We ran r2SCAN+rVV10 on a gain peak (mostly the antisymmetric deformation of CH3 bonded to C) in the infrared difference spectrum (after less before, reacting groups only, field normal to the surface, 20 cm-1 line width) of the step Si-H* + Si(nPr)Cl3 → Si-Si(nPr)Cl2* + HCl on Si(100)-(2×1):H with one H bonded to each Si of every dimer (lateral cell size 1.2 nm²) (remark: the product may have lower forms) and found that its harmonic frequency is 1486 cm^-1.

When the band of the Si-C stretch of CH3 bonded to Si (mixed with the rock of CH3 bonded to Ru and Si; one mode per cell) at the reacting site before the step Cl* + SiMe3* → SiMe3Cl (earlier: SiMe3Cl dissociates at its bond to Cl) on Ru(0001) (clean) (lateral cell size 1.0 nm²) is calculated with PBEsol (remark: not checked against measurements), the surface-normal component of the infrared intensity per cell is 1.9 km/mol.

We ran r2SCAN+rVV10 on the reaction [C4H10O3P]* + Ru(tmm)(CO)3 → [C4H10O3P]Ru(tmm)(CO)2* + CO (Ru(tmm)(CO)3 = tricarbonyl(trimethylenemethane)ruthenium) at a full inhibitor layer of butylphosphonic acid (bound by BuPO3H2 → PC4H10O3* + ½ H2; 5.6 per nm²), less one molecule per cell, on clean (100) surface of TiN (lateral cell area: 1.78 nm²) (remark: not checked against measurements; from a constrained structure, not a true saddle) and found that its ΔETS (vs. separated reactants) is 3.49 eV and its ΔE‡ (from the adsorbed state) is 4.02 eV.

When Al randomly substituted for Ni in cubic NiAl (Pm3̄m) (6.1 defects per 100 lattice sites, i.e. 12% of the Ni sublattice) is calculated with PBEsol, the r.m.s. atomic displacement √⟨u²⟩ relative to the lattice sites is 0.13 Å and the largest principal strain against the perfect crystal at equal volume (in any cell, uncertain by up to 2 points) is 1.0 %.

When NCCN/Rh(211) is calculated with r2SCAN+rVV10//rev-vdW-DF2 (remark: the same calculation in rev-vdW-DF2 missed its lab check; the slab's lower magnetic state isn't used), the formation energy referenced to gas-phase NH₃, CH₄ and H₂ is 4.56 eV.

We ran ωB97M-V/SMD//B3LYP-D4 with no outer waters on aqueous [VCl(H2O)5]⁺ (octahedral, quartet) and found that its V charge in Knizia's intrinsic atomic orbital scheme is 1.10 e, its IAO atomic charge of the chlorine ligand is -0.75 e, its mean q_IAO per H₂O ligand is 0.13 e, its IAO charge on the most positive H is 0.433 e and its spin population on V is 2.95.

We ran rev-vdW-DF2//r2SCAN+rVV10 on trimethyl(pyrrolidino)silane adsorbed on amorphous SiO2 with 4.1 Si-CH3 per nm² (coverage 0.69 per nm², intact) (remark: not checked against measurements; one small patch, and a learned potential made the glass) and found that its adsorption energy (negative if bound) is -0.61 eV.

When an O atom (bonded to 3 In and 1 Ga at 1.88 to 2.42 Å) in amorphous mixed oxide of indium, gallium and zinc in the atomic proportions 3:1:2 (pristine, quenched model 6) is calculated with r2SCAN (remark: such values missed their lab check; a learned potential made the glass), the ¹⁷O quadrupolar coupling constant C_Q is 2.80 MHz and the ηQ is 0.69.